HSE06@PBE predicts that SnMoTeO8 (P3m1) has a calculated band gap of 3.2 eV.